| compound | system | functional | remark | ²⁷Al isotropic hyperfine coupling constant [MHz] | ²⁷Al dipolar hyperfine coupling b (A_∥ = a_iso + 2b) [MHz] |
|---|---|---|---|---|---|
| θ-Al2O3 | (V_Al + V_O) complex, charge 0, spin 1/2, on the Al site with 4 O at a mean 1.77 Å and the O site with 3 Al at a mean 1.83 Å, about Cs symmetry, nucleus: Al with 6 O at 1.85 to 2.04 Å, 1.89 Å from the atom with the most spin, mean of 2 alike | PBEsol on HSE06 geometries | the isotropic part lacks core polarization | -22.8 | 1.01 |